iridium diphosphide (IrP₂) in Pbca, orthorhombic, wavelength: 630, thickness: 600, diameter: 10, bias: 0.5, gap: HSE06, bands: semilocal by a photodiode's simulation (drift-diffusion, with HSE06's gap and AMSET on r2SCAN's bands) => QE (λ = 630 nm) 32 %
Pd₃P₄S₂ in P2₁/c, monoclinic, wavelength: 630, thickness: 500, diameter: 5, bias: 0, gap: HSE06, bands: semilocal by a photodiode's simulation (drift-diffusion, with HSE06's gap and AMSET on r2SCAN's bands) => QE (λ = 630 nm) 94 %